First-principles data

HISS gives a SH-treated Ga dangling bond (N3 back-bonded) near the Si3N4/GaN interface on the polar faces (0.6 Å into the GaN from its (0001) gallium-face interface with Si3N4 (interface 1)) (remark: one site in one model; shallow levels aren't counted; a lower structure may be missing; the passivant also bonds to other atoms; a nearby site is lower; a lower state of another sort isn't counted; its depth differs with its charge) a stable charge state q at EF = EV (GaN) of 2 e and a stable charge state for the Fermi level at the GaN conduction band minimum of 0.00 e.